{"compound": "c-In2O3", "system": "O self-interstitial neighboring a Mo substitutional on In, charge 0, spin 1/2, on the In site with 6 O at a mean 2.19 Å, about C1 symmetry, nucleus: In with 6 O at 2.12 to 2.22 Å, 3.66 Å from the atom with the most spin", "method": "DD-PBE0 on HSE06 geometries", "remark": "rough, as it's sensitive to the k-mesh; the isotropic part lacks core polarization", "isotropic part of the ¹¹⁵In hyperfine interaction [MHz]": 40.3, "anisotropic ¹¹⁵In hyperfine interaction constant b (A∥ = a + 2b) [MHz]": 2.13}